Computed values

Crystal, Symmetry, Method, Result
CaMnN2, R-3m, DFT-HSE06, calculated direct gap Eg^dir 2.59 eV; ρ_calc 4.74 g cm⁻³
CsCuBr3, I4/mmm, HSEsol, calculated direct gap Eg^dir 0.70 eV; ρ_calc 4.83 g cm⁻³; energy relative to competing phases 19 meV atom⁻¹
CsBi2F7, R-3m, DFT-HSE06, calculated direct gap Eg^dir 5.91 eV
CdMnS2, R3m, DFT-r2SCAN, calculated direct gap Eg^dir 1.93 eV
BiSF, P6_3/mmc, DFT-HSE06, calculated direct gap Eg^dir 2.46 eV
Sr2CaUO6, P21/c, DFT-HSE06, calculated direct gap Eg^dir 4.17 eV
Sr2MnSbO6, C2/m, DFT-r2SCAN, calculated direct gap Eg^dir 0.70 eV
Li6AlP3, Cm, LAK, calculated direct gap Eg^dir 1.95 eV